Relaxed structures from a DFT study of CF3CHCHC(CF3)O adsorbed on Al/Cu-terminated θ-CuAl2(101)

They can include metastable forms and reference structures, such as a clean host or a free molecule. Learned potentials proposed many of the starting structures, and made any amorphous part.

A slab (Al64C5Cu32F6H2O), relaxed in rev-vdW-DF2 with the first 40 atoms held:
110
Lattice="14.366 0 0 -5.9777 13.0633 0 0 0 25" pbc="T T F"
Al 4.841 0.175 6
Al 9.481 1.808 6
Al -0.245 3.441 6
Al 4.395 5.074 6
Al 9.035 6.707 6
Al -0.691 8.339 6
Al 3.949 9.972 6
Al 8.589 11.605 6
Cu 0.677 1.055 6.348
Cu 5.317 2.688 6.348
Cu 9.958 4.321 6.348
Cu 0.232 5.954 6.348
Cu 4.872 7.587 6.348
Cu 9.512 9.22 6.348
Cu -0.214 10.852 6.348
Cu 4.426 12.485 6.348
Al 12.49 0.901 6.696
Al 2.764 2.534 6.696
Al 7.404 4.167 6.696
Al -2.322 5.8 6.696
Al 2.318 7.433 6.696
Al 6.958 9.066 6.696
Al -2.768 10.699 6.696
Al 1.872 12.332 6.696
Al 7.045 1.556 7.896
Al 11.685 3.189 7.896
Al 1.959 4.822 7.896
Al 6.599 6.455 7.896
Al -3.127 8.088 7.896
Al 1.513 9.721 7.896
Al 6.153 11.353 7.896
Al -3.573 12.986 7.896
Cu 4.492 1.402 8.244
Cu 9.132 3.035 8.244
Cu -0.594 4.668 8.244
Cu 4.046 6.301 8.244
Cu 8.686 7.934 8.244
Cu -1.04 9.567 8.244
Cu 3.6 11.2 8.244
Cu 8.24 12.833 8.244
Al 10.03 0.651 8.581
Al 0.292 2.296 8.584
Al 4.931 3.922 8.602
Al 9.583 5.529 8.615
Al -0.149 7.168 8.598
Al 4.525 8.821 8.578
Al 9.142 10.439 8.593
Al -0.585 12.072 8.588
Al 12.472 0.834 9.721
Al 2.292 7.423 9.693
Al 2.742 2.475 9.754
Al 7.375 4.114 9.759
Al -2.372 5.752 9.764
Al 6.945 9.002 9.767
Al -2.779 10.647 9.763
Al 1.857 12.287 9.761
Cu 3.636 0.096 10.15
Cu 8.274 1.731 10.139
Cu -1.888 8.27 10.127
Cu 2.756 9.901 10.131
Cu -1.447 3.408 10.227
Cu 3.188 5.019 10.232
Cu 7.839 6.617 10.153
Cu 7.379 11.509 10.15
Al 5.722 1.525 10.521
Al 0.682 4.836 10.465
Al 5.288 6.432 10.523
Al 9.933 8.039 10.51
Al 0.187 9.755 10.488
Al 4.836 11.298 10.513
Al -4.869 12.867 10.495
Al 10.377 3.187 10.553
Al 0.279 2.139 11.51
Al 9.957 0.557 11.633
Al 4.933 3.847 11.635
Al 9.606 5.476 11.708
Al -0.173 7.218 11.673
Al 4.408 8.73 11.704
Al 9.067 10.342 11.675
Al -0.655 12.033 11.684
Cu 12.093 1.891 11.945
Cu 7.435 0.36 12.031
Cu 2.362 3.511 12.029
Cu 7.032 5.245 12.041
Cu -2.713 6.892 12.013
Cu 1.88 8.581 11.985
Cu 6.533 10.111 12.039
Cu -3.175 11.734 12.04
Al 2.563 6.294 12.302
Al 2.747 1.142 12.372
Al 7.468 2.863 12.353
Al -1.409 4.837 12.389
Al 6.993 7.741 12.357
Al -2.731 9.364 12.354
Al 1.904 11.05 12.36
Al 6.507 12.594 12.366
O 2.164 5.254 13.71
H -0.058 3.375 14.006
C -0.691 4.249 14.248
F 11.764 2.825 14.445
C 1.37 5.651 14.747
C 0.103 5.264 14.988
C 12.546 3.75 15.108
F 2.744 7.571 15.085
F 11.707 4.748 15.494
C 2.105 6.542 15.725
H -0.37 5.723 15.857
F -1.407 3.129 16.246
F 3.075 5.847 16.376
F 1.3 7.092 16.657

A slab (Al64C5Cu32F6H2O), relaxed in rev-vdW-DF2 with the first 40 atoms held:
110
Lattice="14.366 0 0 -5.9777 13.0633 0 0 0 25" pbc="T T F"
Al 4.841 0.175 6
Al 9.481 1.808 6
Al -0.245 3.441 6
Al 4.395 5.074 6
Al 9.035 6.707 6
Al -0.691 8.339 6
Al 3.949 9.972 6
Al 8.589 11.605 6
Cu 0.677 1.055 6.348
Cu 5.317 2.688 6.348
Cu 9.958 4.321 6.348
Cu 0.232 5.954 6.348
Cu 4.872 7.587 6.348
Cu 9.512 9.22 6.348
Cu -0.214 10.852 6.348
Cu 4.426 12.485 6.348
Al 12.49 0.901 6.696
Al 2.764 2.534 6.696
Al 7.404 4.167 6.696
Al -2.322 5.8 6.696
Al 2.318 7.433 6.696
Al 6.958 9.066 6.696
Al -2.768 10.699 6.696
Al 1.872 12.332 6.696
Al 7.045 1.556 7.896
Al 11.685 3.189 7.896
Al 1.959 4.822 7.896
Al 6.599 6.455 7.896
Al -3.127 8.088 7.896
Al 1.513 9.721 7.896
Al 6.153 11.353 7.896
Al -3.573 12.986 7.896
Cu 4.492 1.402 8.244
Cu 9.132 3.035 8.244
Cu -0.594 4.668 8.244
Cu 4.046 6.301 8.244
Cu 8.686 7.934 8.244
Cu -1.04 9.567 8.244
Cu 3.6 11.2 8.244
Cu 8.24 12.833 8.244
Al 10.029 0.65 8.581
Al 0.293 2.295 8.584
Al 4.93 3.922 8.602
Al 9.582 5.528 8.615
Al -0.149 7.168 8.598
Al 4.524 8.821 8.578
Al 9.142 10.438 8.593
Al -0.585 12.072 8.588
Al 12.471 0.833 9.719
Al 2.292 7.422 9.693
Al 2.742 2.475 9.757
Al 7.374 4.113 9.759
Al -2.372 5.751 9.763
Al 6.945 9.002 9.767
Al -2.779 10.647 9.763
Al 1.856 12.286 9.761
Cu 3.636 0.095 10.15
Cu 8.274 1.73 10.139
Cu -1.888 8.269 10.126
Cu 2.755 9.9 10.132
Cu -1.448 3.407 10.226
Cu 3.187 5.018 10.232
Cu 7.838 6.616 10.153
Cu 7.379 11.508 10.15
Al 5.721 1.525 10.521
Al 0.681 4.834 10.464
Al 5.286 6.432 10.524
Al 9.933 8.039 10.51
Al 0.187 9.754 10.488
Al 4.836 11.296 10.512
Al -4.869 12.865 10.495
Al 10.376 3.186 10.553
Al 0.279 2.137 11.507
Al 9.956 0.555 11.632
Al 4.932 3.846 11.634
Al 9.605 5.476 11.707
Al -0.174 7.216 11.674
Al 4.407 8.729 11.706
Al 9.066 10.341 11.675
Al -0.656 12.032 11.683
Cu 12.092 1.889 11.942
Cu 7.435 0.36 12.031
Cu 2.359 3.51 12.034
Cu 7.031 5.244 12.041
Cu -2.714 6.891 12.013
Cu 1.879 8.58 11.987
Cu 6.533 10.11 12.039
Cu -3.175 11.733 12.04
Al 2.558 6.293 12.303
Al 2.746 1.14 12.373
Al 7.467 2.862 12.354
Al -1.412 4.834 12.386
Al 6.992 7.74 12.357
Al -2.731 9.363 12.354
Al 1.904 11.049 12.361
Al 6.506 12.593 12.366
O 2.156 5.235 13.698
H -0.081 3.349 13.997
C -0.704 4.229 14.243
F 11.732 2.831 14.428
C 1.368 5.618 14.745
C 0.102 5.231 14.989
C 12.526 3.739 15.099
F 2.744 7.532 15.095
F 11.7 4.745 15.493
C 2.11 6.496 15.729
H -0.364 5.68 15.868
F 12.93 3.103 16.232
F 3.085 5.793 16.363
F 1.313 7.035 16.673

A slab (Al64C5Cu32F6H2O), relaxed in rev-vdW-DF2 with the first 40 atoms held:
110
Lattice="14.366 0 0 -5.9777 13.0633 0 0 0 25" pbc="T T F"
Al 4.841 0.175 6
Al 9.481 1.808 6
Al -0.245 3.441 6
Al 4.395 5.074 6
Al 9.035 6.707 6
Al -0.691 8.339 6
Al 3.949 9.972 6
Al 8.589 11.605 6
Cu 0.677 1.055 6.348
Cu 5.317 2.688 6.348
Cu 9.958 4.321 6.348
Cu 0.232 5.954 6.348
Cu 4.872 7.587 6.348
Cu 9.512 9.22 6.348
Cu -0.214 10.852 6.348
Cu 4.426 12.485 6.348
Al 12.49 0.901 6.696
Al 2.764 2.534 6.696
Al 7.404 4.167 6.696
Al -2.322 5.8 6.696
Al 2.318 7.433 6.696
Al 6.958 9.066 6.696
Al -2.768 10.699 6.696
Al 1.872 12.332 6.696
Al 7.045 1.556 7.896
Al 11.685 3.189 7.896
Al 1.959 4.822 7.896
Al 6.599 6.455 7.896
Al -3.127 8.088 7.896
Al 1.513 9.721 7.896
Al 6.153 11.353 7.896
Al -3.573 12.986 7.896
Cu 4.492 1.402 8.244
Cu 9.132 3.035 8.244
Cu -0.594 4.668 8.244
Cu 4.046 6.301 8.244
Cu 8.686 7.934 8.244
Cu -1.04 9.567 8.244
Cu 3.6 11.2 8.244
Cu 8.24 12.833 8.244
Al 10.028 0.646 8.584
Al 0.306 2.284 8.589
Al 4.944 3.913 8.583
Al 9.568 5.547 8.589
Al -0.171 7.198 8.605
Al 4.507 8.807 8.572
Al -0.586 12.09 8.575
Al 9.195 10.437 8.654
Al -2.346 5.744 9.716
Al 2.291 7.392 9.743
Al 1.849 12.294 9.719
Al 12.466 0.852 9.759
Al 2.744 2.491 9.762
Al 7.37 4.106 9.768
Al 6.927 9.015 9.751
Al -2.719 10.684 9.835
Cu -1.467 3.365 10.146
Cu 3.18 5.004 10.144
Cu 2.758 9.885 10.116
Cu 7.376 11.525 10.143
Cu 3.668 0.1 10.208
Cu 8.265 1.724 10.157
Cu 7.815 6.626 10.15
Cu -1.905 8.335 10.265
Al 1.008 0.03 10.449
Al 5.711 1.512 10.544
Al 10.355 3.136 10.509
Al 0.619 4.817 10.51
Al 5.265 6.43 10.509
Al 9.905 8.057 10.533
Al 0.216 9.76 10.479
Al 4.823 11.326 10.5
Al 4.868 3.85 11.65
Al 9.503 5.451 11.625
Al -0.173 7.141 11.621
Al 9.944 0.564 11.669
Al 0.202 2.289 11.71
Al 4.424 8.747 11.66
Al 9.026 10.358 11.662
Al -0.643 11.958 11.825
Cu -2.721 6.791 11.948
Cu -3.448 11.896 11.95
Cu 7.412 0.336 12.03
Cu 12.055 1.954 12.037
Cu 2.329 3.656 12.031
Cu 6.974 5.248 12.034
Cu 1.909 8.544 12.02
Cu 6.51 10.145 12.025
Al 2.336 6.158 12.337
Al 6.955 7.764 12.342
Al 2.061 11.062 12.276
Al 6.524 12.641 12.348
Al 2.719 1.28 12.359
Al 7.388 2.853 12.365
Al 12.02 4.435 12.359
Al -2.7 9.526 12.471
O -1.343 10.823 13.24
F 9.464 7.6 14.335
C -2.869 8.843 14.417
H -2.352 7.864 14.487
C -1.404 10.798 14.614
F 5.123 0.028 14.789
F 9.327 9.709 14.925
C 10.127 8.606 14.987
C -2.129 9.859 15.234
F 0.718 11.651 15.267
C -0.626 11.863 15.338
F 10.154 8.236 16.303
H -2.181 9.848 16.324
F -0.953 11.927 16.641

A slab (Al64C5Cu32F6H2O), relaxed in rev-vdW-DF2 with the first 40 atoms held:
110
Lattice="14.366 0 0 -5.9777 13.0633 0 0 0 25" pbc="T T F"
Al 4.841 0.175 6
Al 9.481 1.808 6
Al -0.245 3.441 6
Al 4.395 5.074 6
Al 9.035 6.707 6
Al -0.691 8.339 6
Al 3.949 9.972 6
Al 8.589 11.605 6
Cu 0.677 1.055 6.348
Cu 5.317 2.688 6.348
Cu 9.958 4.321 6.348
Cu 0.232 5.954 6.348
Cu 4.872 7.587 6.348
Cu 9.512 9.22 6.348
Cu -0.214 10.852 6.348
Cu 4.426 12.485 6.348
Al 12.49 0.901 6.696
Al 2.764 2.534 6.696
Al 7.404 4.167 6.696
Al -2.322 5.8 6.696
Al 2.318 7.433 6.696
Al 6.958 9.066 6.696
Al -2.768 10.699 6.696
Al 1.872 12.332 6.696
Al 7.045 1.556 7.896
Al 11.685 3.189 7.896
Al 1.959 4.822 7.896
Al 6.599 6.455 7.896
Al -3.127 8.088 7.896
Al 1.513 9.721 7.896
Al 6.153 11.353 7.896
Al -3.573 12.986 7.896
Cu 4.492 1.402 8.244
Cu 9.132 3.035 8.244
Cu -0.594 4.668 8.244
Cu 4.046 6.301 8.244
Cu 8.686 7.934 8.244
Cu -1.04 9.567 8.244
Cu 3.6 11.2 8.244
Cu 8.24 12.833 8.244
Al 10.036 0.646 8.583
Al 0.295 2.269 8.601
Al 4.956 3.921 8.581
Al 9.564 5.537 8.581
Al -0.151 7.174 8.599
Al 4.5 8.813 8.572
Al 9.186 10.443 8.62
Al -0.596 12.096 8.565
Al 2.723 2.538 9.705
Al -2.35 5.711 9.721
Al 2.307 7.393 9.746
Al 1.856 12.302 9.731
Al 12.465 0.843 9.755
Al 7.377 4.112 9.77
Al 6.923 9.003 9.76
Al -2.738 10.671 9.811
Cu 8.275 1.736 10.146
Cu -1.448 3.349 10.145
Cu 3.199 5.012 10.135
Cu 2.74 9.902 10.14
Cu 7.375 11.527 10.138
Cu 3.621 0.176 10.217
Cu 7.804 6.609 10.152
Cu -1.9 8.254 10.183
Al 5.722 1.606 10.506
Al 10.372 3.134 10.501
Al 0.635 4.817 10.487
Al 5.264 6.429 10.514
Al 9.888 7.965 10.497
Al 0.192 9.667 10.519
Al 4.82 11.326 10.501
Al -4.9 13.019 10.547
Al -0.558 12.054 11.444
Al 9.06 10.363 11.544
Al 9.963 0.576 11.655
Al 0.293 2.257 11.672
Al 4.837 3.879 11.736
Al 9.482 5.416 11.665
Al -0.208 7.108 11.665
Al 4.426 8.752 11.652
Cu 7.445 0.375 12.028
Cu 12.092 1.955 12.025
Cu 2.317 3.694 12.01
Cu 6.957 5.246 12.05
Cu -2.757 6.772 11.956
Cu 1.909 8.525 12.018
Cu 6.53 10.137 12.018
Cu -3.216 11.77 11.992
Al 2.337 6.156 12.349
Al -2.875 9.275 12.3
Al 1.907 11.05 12.325
Al 6.487 12.628 12.347
Al 3.189 1.49 12.376
Al 7.429 2.873 12.371
Al 12.059 4.435 12.351
Al 6.933 7.748 12.363
O 3.3 0.697 13.974
H -1.254 11.637 13.958
C -2.319 11.393 14.063
C -3.151 12.502 14.14
C -2.634 9.944 14.248
F 0.666 0.418 14.438
F -0.349 9.302 14.508
H -3.608 9.77 14.723
F 9.177 11.318 14.71
C -4.498 12.481 14.857
C -1.599 9.228 15.067
F -1.895 7.909 15.204
F -4.306 12.66 16.186
F -1.476 9.735 16.327
